When hexagonal IO6RbSn in P6_322 is calculated with DFT (r2SCAN), the compression modulus is 53 GPa.
When hexagonal NSnTi2 in P6_3/mmc is calculated with DFT (r2SCAN), the compression modulus is 141 GPa.
We ran DFT (r2SCAN) on Ta3FeAl2C in Fd-3m and found that its compression modulus is 208 GPa.
When LiMg(NH3)2(BH4)3 in P63/m is calculated with DFT (r2SCAN), the compression modulus is 18 GPa.
When CuAu6Ga in I4/mmm is calculated with DFT (r2SCAN), the compression modulus is 147 GPa.
We ran DFT (r2SCAN) on rhombohedral Al2Bi2O7Sr in R32 and found that its compression modulus is 61 GPa.
We ran DFT (r2SCAN) on tetragonal Al11Ca in I4_1/amd and found that its compression modulus is 75 GPa.
When rhombohedral HfMgS6Sc2 in R3 is calculated with DFT (r2SCAN), the compression modulus is 84 GPa.
We ran DFT (r2SCAN) on tetragonal Al2CuIr2Ti2V in P-4m2 and found that its compression modulus is 194 GPa.
We ran DFT (r2SCAN) on hexagonal Ga3IrLa3Sn2 in P-62m and found that its compression modulus is 62 GPa.
When cubic GdNiSb is calculated with DFT (r2SCAN), the compression modulus is 95 GPa.
When tetragonal O4Pt2Sr in I4_1/a is calculated with DFT (r2SCAN), the compression modulus is 110 GPa.